DFT results

Q: What does GGA-PBEsol give for Cu3AsS2Se2 (space group Fmm2) (+0.8% biaxial strain in the (100) plane)?
A: The volume is 19.5 Å³ per atom.

Q: What does HSE give for In2SnN (space group P6_3/mmc, No. 194)?
A: The density of states within about 0.2 eV of the Fermi level is 0.378 states/eV per atom.

Task: estimate the GGA-PBEsol result for Au7Mn2 (space group P-31m, No. 162) (remark: not the ground state).
Answer: theoretical band gap 0.00 eV

Q: What does MACE-MPA-0+D3(BJ) (machine-learned potential) give for 1T-HfSe2 (+3.38% shear, axes [11-20] and [1-100])?
A: The energy relative to the unstrained cell is 4.275 meV/atom and the shear stress is 1.693 GPa.

Task: estimate the r²SCAN result for NbPdAg (space group I4mm).
Answer: density 10.27 g/cm³, mean distance to the nearest neighbour 2.774 Å, lattice constant a 3.382 Å, lattice constant c 8.683 Å and mean distance from the Nb site to its 10 nearest neighbours 2.818 Å

Q: What does rMS-RPBEl give for HfTiP (space group P-62m) (-1% uniaxial strain along [11-20])?
A: The volume is 15.9 Å³ per atom.

Q: What does r²SCAN give for CuIn3Sb2Se2 (space group P-4m2)?
A: The density is 5.660 g/cm³, the mean distance to the nearest neighbour is 2.651 Å, the lattice constant a is 4.452 Å, the lattice constant c is 11.98 Å and the mean distance from the Se site to its 4 nearest neighbours is 2.583 Å.

Task: estimate the r2SCAN+SOC result for LaPdPb2 (space group Cmcm, No. 63) (in the LaPdSn2 lattice).
Answer: theoretical band gap 0.00 eV